DFT results

## Sc at the (10-11)[1-210] symmetric tilt boundary in hexagonal close-packed Ru, dopant on Ru site, 1.52 dopant atoms/nm²
r²SCAN results
minimum Sc-Ru distance: 2.66 Å
net atomic charge of the Sc solute from Bader analysis: 1.52 e
GB expansion along the plane normal, referenced to the clean GB: 0.05 Å